First-principles data

An O atom (bonded to 1 Ga and 2 Zn; to 2 Ga and 1 Zn without the defect; 3.01 Å from the defect) at interstitial H (charge -1; as a hydroxyl; nearest metals Zn at 2.4 Å, Zn at 2.4 Å, Zn at 2.5 Å, Zn at 2.6 Å and Ga at 2.7 Å) in amorphous Ga-Zn-O with Ga:Zn = 1:1 was studied in LAK on r2SCAN geometries (remark: such values missed their lab check; a learned potential made the glass; metals trap two of the electrons; includes a lasting rearrangement of the glass), where its quadrupole coupling C_Q of ¹⁷O equals -2.88 MHz.

Within LAK on r2SCAN geometries, an O atom (bonded to 2 Ga and 1 Zn; to 1 In, 2 Ga and 1 Zn without the defect; 3.96 Å from the defect) at an O vacancy (charge +2; the missing O was bonded to 1 In and 3 Zn; nearest metals Zn at 2.0 Å, Zn at 2.5 Å, In at 2.5 Å, Zn at 2.9 Å and Zn at 3.2 Å) in a-InGaZnO<sub>4</sub> at a low density of 4.75 g/cm³ (remark: such values missed their lab check; a learned potential made the glass) is found to have a quadrupole coupling C_Q of ¹⁷O of 2.32 MHz.

Within DFT-r2SCAN, an O atom (neighbours Ga at 1.98 Å (which has 4 O), In at 2.15 Å (5 O), In at 2.22 Å (5 O), In at 2.27 Å (5 O); 2.7 Å from the defect) at an O vacancy (charge 0; the missing O was bonded to 4 In; nearest metals In at 1.5 Å, In at 2.2 Å, In at 2.2 Å, In at 2.5 Å and In at 3.7 Å) in amorphous In-Ga-O with In:Ga = 3:1 (remark: such values missed their lab check; a learned potential made the glass) is found to have a quadrupole coupling C_Q of ¹⁷O of 2.37 MHz and a field-gradient asymmetry η of 0.17.

Within DFT-r2SCAN, an O atom (bonded to 1 In, 2 Ga and 1 Zn; 3.84 Å from the defect) at an O vacancy with one H 2.5 Å away (charge +1; as H on metal; the missing O was bonded to 3 Ga; the metals nearest to the vacant site are Ga at 1.8 Å, Ga at 2.2 Å, Ga at 2.3 Å, Zn at 2.8 Å and Ga at 3.1 Å) in amorphous indium gallium zinc oxide with an atomic ratio of In:Ga:Zn = 1:4:1 (remark: such values missed their lab check; a learned potential made the glass) is found to have a quadrupole coupling C_Q of ¹⁷O of -2.43 MHz and a field-gradient asymmetry η of 0.61.

An O atom (bonded to 2 In and 1 Ga; 2.88 Å from the defect) at an O vacancy holding one H (charge +1; as H on metal; the missing O was bonded to 3 In and 1 Zn; nearest metals In at 2.2 Å, In at 2.3 Å, Zn at 2.5 Å, In at 2.6 Å and Ga at 3.3 Å) in amorphous indium gallium zinc oxide with an atomic ratio of In:Ga:Zn = 4:1:1 was studied in DFT-r2SCAN (remark: such values missed their lab check; a learned potential made the glass), where its quadrupole coupling C_Q of ¹⁷O equals 3.38 MHz and its field-gradient asymmetry η equals 0.47.

An O atom (bonded to 3 Ga at 1.85 to 1.94 Å) in amorphous-phase Ga<sub>2</sub>O<sub>3</sub> (defect-free, melt-quenched sample 6) was studied in DFT-r2SCAN (remark: such values missed their lab check; a learned potential made the glass), where its quadrupole coupling C_Q of ¹⁷O equals 4.33 MHz and its field-gradient asymmetry η equals 0.63.

Within DFT-r2SCAN, an O atom (bonded to 3 In and 1 Zn at 1.99 to 2.37 Å) in amorphous indium gallium zinc oxide with an atomic ratio of In:Ga:Zn = 2:1:3 (defect-free, melt-quenched sample 3) (remark: such values missed their lab check; a learned potential made the glass) is found to have a quadrupole coupling C_Q of ¹⁷O of 2.19 MHz and a field-gradient asymmetry η of 0.06.

Within HSE06 on r2SCAN geometries, an O atom (bonded to 2 In and 2 Zn; 3.49 Å from the defect) at an O vacancy holding one H (charge -1; as H on metal; the missing O was bonded to 2 In, 1 Ga and 1 Zn; nearest metals Ga at 1.8 Å, In at 2.1 Å, In at 2.2 Å, Zn at 2.2 Å and In at 3.5 Å) in amorphous indium gallium zinc oxide with an atomic ratio of In:Ga:Zn = 5:1:3 (remark: such values missed their lab check; a learned potential made the glass; it may ionize in a larger cell; metals trap two of the electrons, and in HSE06 such forms are almost never as stable as charge +1) is found to have a quadrupole coupling C_Q of ¹⁷O of -3.30 MHz.

An O atom (bonded to 1 Ga and 3 Zn; 4.00 Å from the defect) at interstitial H (charge +1; as a hydroxyl; nearest metals Zn at 2.3 Å, Zn at 2.4 Å, Ga at 2.5 Å, Zn at 2.5 Å and Zn at 2.5 Å) in amorphous Ga-Zn-O with Ga:Zn = 1:2 was studied in DFT-r2SCAN (remark: such values missed their lab check; a learned potential made the glass), where its quadrupole coupling C_Q of ¹⁷O equals -3.45 MHz and its field-gradient asymmetry η equals 0.05.

An O atom (bonded to 3 In and 1 Zn; 3.62 Å from the defect) at an O vacancy (charge 0; the missing O was bonded to 3 In; nearest metals In at 1.9 Å, In at 2.0 Å, In at 2.5 Å, Zn at 3.0 Å and Zn at 3.1 Å) in amorphous In-Zn-O with In:Zn = 2:1 was studied in LAK on r2SCAN geometries (remark: such values missed their lab check; a learned potential made the glass), where its quadrupole coupling C_Q of ¹⁷O equals 3.45 MHz.

An O atom (bonded to 4 In; 3.36 Å from the defect) (the higher in coupling of 2 such) at an O vacancy with one H 2.1 Å away (charge -1; as H on metal; the missing O was bonded to 3 In; the metals nearest to the vacant site are In at 1.6 Å, In at 1.8 Å, In at 2.1 Å, In at 3.6 Å and In at 3.8 Å) in amorphous-phase In<sub>2</sub>O<sub>3</sub> was studied in LAK on r2SCAN geometries (remark: such values missed their lab check; a learned potential made the glass; it may ionize in a larger cell; metals trap two of the electrons, and in HSE06 such forms are almost never as stable as charge +1), where its quadrupole coupling C_Q of ¹⁷O equals -0.80 MHz.

Within DFT-r2SCAN, an O atom (bonded to 2 In and 2 Ga; 3.04 Å from the defect) at an O vacancy holding two H (charge +2; as one H on metal and a hydroxyl; the missing O was bonded to 3 Ga; nearest metals Ga at 1.8 Å, Ga at 2.3 Å, Ga at 2.7 Å, Ga at 3.0 Å and Ga at 3.0 Å) in amorphous In-Ga-O with In:Ga = 1:2 (remark: such values missed their lab check; a learned potential made the glass) is found to have a quadrupole coupling C_Q of ¹⁷O of 3.85 MHz and a field-gradient asymmetry η of 0.49.

Within DFT-r2SCAN, an O atom (bonded to 3 In and 1 Ga at 1.87 to 2.37 Å) in amorphous indium gallium zinc oxide with an atomic ratio of In:Ga:Zn = 3:2:1 (defect-free, melt-quenched sample 6) (remark: such values missed their lab check; a learned potential made the glass) is found to have a quadrupole coupling C_Q of ¹⁷O of 3.00 MHz and a field-gradient asymmetry η of 0.50.

Within HSE06 on r2SCAN geometries, an O atom (bonded to 3 Ga; 3.08 Å from the defect) at an O vacancy holding one H (charge -1; as H on metal; the missing O was bonded to 4 Ga; nearest metals Ga at 1.4 Å, Ga at 1.8 Å, Ga at 2.3 Å, Ga at 2.5 Å and Ga at 3.3 Å) in amorphous In-Ga-O with In:Ga = 1:5 (remark: such values missed their lab check; a learned potential made the glass; it may ionize in a larger cell; metals trap two of the electrons, and in HSE06 such forms are almost never as stable as charge +1) is found to have a quadrupole coupling C_Q of ¹⁷O of 5.39 MHz.

An O atom (neighbours Zn at 1.91 Å (which has 4 O), Zn at 1.98 Å (5 O), In at 2.06 Å (3 O); 1.89 Å from the defect) at an O vacancy with one H 4.2 Å away (charge -1; as H on metal; the missing O was bonded to 2 In and 2 Zn; the metals nearest to the vacant site are In at 1.6 Å, Zn at 2.0 Å, Zn at 2.5 Å, In at 3.1 Å and Zn at 3.3 Å) in amorphous In-Zn oxide (In:Zn = 1:2) was studied in DFT-r2SCAN (remark: such values missed their lab check; a learned potential made the glass; it may ionize in a larger cell; metals trap two of the electrons, and in HSE06 such forms are almost never as stable as charge +1), where its quadrupole coupling C_Q of ¹⁷O equals 4.77 MHz and its field-gradient asymmetry η equals 0.48.

Within DFT-r2SCAN, an O atom (bonded to 4 In at 2.04 to 2.33 Å) in amorphous In-Zn oxide (In:Zn = 5:1) (defect-free, quenched sample 7) (remark: such values missed their lab check; a learned potential made the glass) is found to have a quadrupole coupling C_Q of ¹⁷O of 2.81 MHz and a field-gradient asymmetry η of 0.63.

An O atom (bonded to 1 In and 3 Ga; to 1 In and 2 Ga without the defect; 2.59 Å from the defect) at interstitial H (charge -1; as H on metal; nearest metals Ga at 1.9 Å, Ga at 2.0 Å, In at 2.0 Å, Zn at 2.6 Å and In at 3.3 Å) in amorphous indium gallium zinc oxide with an atomic ratio of In:Ga:Zn = 2:3:1 was studied in LAK on r2SCAN geometries (remark: such values missed their lab check; a learned potential made the glass; usually not the lowest form at this charge), where its quadrupole coupling C_Q of ¹⁷O equals -3.21 MHz.

An O atom (bonded to 4 In; 3.80 Å from the defect) at an O vacancy with one H 3.5 Å away (charge -1; as H on metal; the missing O was bonded to 3 In and 1 Zn; the metals nearest to the vacant site are In at 1.9 Å, In at 2.2 Å, In at 2.2 Å, In at 2.4 Å and Zn at 2.9 Å) in amorphous indium gallium zinc oxide with an atomic ratio of In:Ga:Zn = 4:2:3 was studied in LAK on r2SCAN geometries (remark: such values missed their lab check; a learned potential made the glass; it may ionize in a larger cell; metals trap two of the electrons, and in HSE06 such forms are almost never as stable as charge +1), where its quadrupole coupling C_Q of ¹⁷O equals 1.63 MHz.

An O atom (bonded to 1 In and 2 Ga; 3.30 Å from the defect) at an O vacancy with one H 2.6 Å away (charge -1; as H on metal; the missing O was bonded to 2 In and 1 Ga; the metals nearest to the vacant site are In at 1.4 Å, In at 1.9 Å, Ga at 2.2 Å, In at 3.4 Å and In at 3.4 Å) in amorphous In-Ga oxide (In:Ga = 2:1) was studied in LAK on r2SCAN geometries (remark: such values missed their lab check; a learned potential made the glass; metals trap two of the electrons, and in HSE06 such forms are almost never as stable as charge +1), where its quadrupole coupling C_Q of ¹⁷O equals 4.94 MHz.

An O atom (bonded to 1 In, 1 Ga and 1 Zn at 1.96 to 2.06 Å) in amorphous indium gallium zinc oxide with an atomic ratio of In:Ga:Zn = 1:1:2 (defect-free, melt-quenched sample 8) was studied in DFT-r2SCAN (remark: such values missed their lab check; a learned potential made the glass), where its quadrupole coupling C_Q of ¹⁷O equals -3.67 MHz and its field-gradient asymmetry η equals 0.79.

Within HSE06 on r2SCAN geometries, an O atom (bonded to 1 In and 3 Zn; 3.45 Å from the defect) at an O vacancy (charge +2; the missing O was bonded to 1 In and 2 Zn; nearest metals Zn at 2.0 Å, Zn at 2.1 Å, In at 2.2 Å, Zn at 3.4 Å and Zn at 3.6 Å) in amorphous In-Zn-O with In:Zn = 1:1 (remark: such values missed their lab check; a learned potential made the glass) is found to have a quadrupole coupling C_Q of ¹⁷O of 2.94 MHz.

An O atom (neighbours Ga at 1.79 Å (which has 4 O), Ga at 1.89 Å (5 O), In at 2.13 Å (6 O); 3.44 Å from the defect) at an O vacancy holding two H (charge 0; as two H on metals; the missing O was bonded to 1 In, 2 Ga and 1 Zn; nearest metals Ga at 1.7 Å, Zn at 1.8 Å, In at 2.2 Å, Ga at 3.1 Å and In at 3.7 Å) in amorphous indium gallium zinc oxide with an atomic ratio of In:Ga:Zn = 2:1:1 was studied in LAK on r2SCAN geometries (remark: such values missed their lab check; a learned potential made the glass), where its quadrupole coupling C_Q of ¹⁷O equals 4.20 MHz and its field-gradient asymmetry η equals 0.39.

Within DFT-r2SCAN, an O atom (bonded to 2 Ga and 1 Zn; 3.96 Å from the defect) at interstitial H (charge +1; as a hydroxyl; nearest metals Ga at 2.3 Å, Zn at 2.5 Å, Zn at 2.5 Å, Ga at 2.9 Å and Ga at 3.1 Å) in amorphous Ga-Zn oxide (Ga:Zn = 2:1) (remark: such values missed their lab check; a learned potential made the glass) is found to have a quadrupole coupling C_Q of ¹⁷O of 6.07 MHz and a field-gradient asymmetry η of 0.16.

An O atom (bonded to 1 In and 2 Ga; 3.00 Å from the defect) at an O vacancy with one H 2.9 Å away (charge -1; as H on metal; the missing O was bonded to 1 Ga and 2 Zn; the metals nearest to the vacant site are Ga at 1.5 Å, Zn at 1.7 Å, Zn at 1.8 Å, Zn at 2.7 Å and Ga at 3.3 Å) in amorphous indium gallium zinc oxide with an atomic ratio of In:Ga:Zn = 1:3:6 was studied in DFT-r2SCAN (remark: such values missed their lab check; a learned potential made the glass; metals trap two of the electrons, and in HSE06 such forms are almost never as stable as charge +1), where its quadrupole coupling C_Q of ¹⁷O equals 4.99 MHz and its field-gradient asymmetry η equals 0.31.

An O atom (bonded to 1 In and 3 Zn; 3.36 Å from the defect) at interstitial H (charge +1; as a hydroxyl; nearest metals Zn at 2.4 Å, Zn at 2.5 Å, Zn at 2.5 Å, Zn at 2.6 Å and In at 2.7 Å) in amorphous In-Zn-O with In:Zn = 1:5 was studied in HSE06 on r2SCAN geometries (remark: such values missed their lab check; a learned potential made the glass), where its quadrupole coupling C_Q of ¹⁷O equals 2.33 MHz.

An O atom (bonded to 1 In, 1 Ga and 1 Zn; to 2 In, 1 Ga and 1 Zn without the defect; 3.05 Å from the defect) at an O vacancy (charge 0; the missing O was bonded to 2 In and 1 Ga; nearest metals In at 1.4 Å, Ga at 1.8 Å, In at 2.9 Å, In at 3.3 Å and Zn at 3.5 Å) in amorphous indium gallium zinc oxide with an atomic ratio of In:Ga:Zn = 3:1:1 was studied in LAK on r2SCAN geometries (remark: such values missed their lab check; a learned potential made the glass; includes a lasting rearrangement of the glass), where its quadrupole coupling C_Q of ¹⁷O equals 5.37 MHz.

Within HSE06 on r2SCAN geometries, an O atom (bonded to 1 Ga and 3 Zn; 3.19 Å from the defect) at interstitial H (charge -1; as H on metal; nearest metals Zn at 1.8 Å, In at 2.0 Å, Zn at 2.6 Å, Ga at 2.8 Å and Ga at 2.9 Å) in amorphous indium gallium zinc oxide with an atomic ratio of In:Ga:Zn = 1:3:2 (remark: such values missed their lab check; a learned potential made the glass; usually not the lowest form at this charge) is found to have a quadrupole coupling C_Q of ¹⁷O of -2.27 MHz.

An O atom (of a hydroxyl; neighbours Ga at 1.89 Å (which has 4 O), Zn at 2.02 Å (4 O), Zn at 2.20 Å (5 O); H at 1.007 Å; 1.01 Å from the defect) at interstitial H (charge +1; as a hydroxyl; nearest metals Ga at 2.4 Å, Zn at 2.5 Å, Zn at 2.5 Å, Ga at 2.6 Å and Ga at 2.8 Å) in amorphous Ga-Zn-O with Ga:Zn = 5:1 was studied in HSE06 on r2SCAN geometries (remark: such values missed their lab check; a learned potential made the glass), where its quadrupole coupling C_Q of ¹⁷O equals -3.57 MHz and its field-gradient asymmetry η equals 0.62.

An O atom (bonded to 1 In and 2 Ga; to 2 In and 1 Ga without the defect; 1.44 Å from the defect) at an O vacancy (charge +2; the missing O was bonded to 1 In and 2 Ga; nearest metals Ga at 1.9 Å, Ga at 2.1 Å, In at 2.4 Å, In at 3.4 Å and In at 3.6 Å) in amorphous In-Ga oxide (In:Ga = 1:1) was studied in DFT-r2SCAN (remark: such values missed their lab check; a learned potential made the glass), where its quadrupole coupling C_Q of ¹⁷O equals 5.35 MHz and its field-gradient asymmetry η equals 0.26.

Within HSE06 on r2SCAN geometries, an O atom (bonded to 1 Ga and 2 Zn; 2.37 Å from the defect) at interstitial H (charge +1; as a hydroxyl; nearest metals Zn at 2.3 Å, Ga at 2.4 Å, Zn at 2.5 Å, Ga at 2.6 Å and Zn at 3.1 Å) in amorphous indium gallium zinc oxide with an atomic ratio of In:Ga:Zn = 1:1:4 (remark: such values missed their lab check; a learned potential made the glass; includes a lasting rearrangement of the glass; the sign means little, as η is near 1) is found to have a quadrupole coupling C_Q of ¹⁷O of -4.29 MHz.